Simulation summary

According to PBEsol on HSE06 geometries, Si on Zr's site next to interstitial O in monoclinic ZrO2 [P21/c] (charge +1, spin 1/2, about C1 symmetry) has a total net spin on oxygen atoms of 1.00 electrons, a total net spin on silicon atoms of -0.01 electrons and a total net spin on zirconium atoms of 0.00 electrons.